Calculated properties

- amorphous phase of In-Ga-Zn-O with 1:1:4 cation stoichiometry, O atom (bonded to 1 In and 3 Zn; 3.20 Å from the defect) at interstitial H (charge +1; as a hydroxyl; nearest metals Zn at 2.5 Å, In at 2.6 Å, Ga at 2.7 Å, In at 2.8 Å and Zn at 2.9 Å): DFT-r2SCAN (remark: not checked against measurements; a learned potential made the glass; without the cell's charged background, about 0.2 eV higher per unit of positive charge; with the core hole its sign may differ) initial-state contribution to the O 1s binding energy shift from the average over O atoms in the defect-free film 0.03 eV, initial-state O 1s core-level shift (CLS) from the same atom's binding energy in the pristine structure 0.03 eV
- CH<sub>3</sub>CH<sub>2</sub>CHC adsorbed on the Co/Si-terminated CoSi<sub>2</sub>(110) surface: r2SCAN+rVV10//rev-vdW-DF2 (remark: the same calculation in rev-vdW-DF2 missed its lab check) formation energy (reference species: CH<sub>4</sub>(g), H<sub>2</sub>(g)) 3.85 eV